DFT results

formula  functional  mean atomic volume [Å3/atom]
half-Heusler LiMgAs  PET-OMat-S (machine-learned potential)  19.9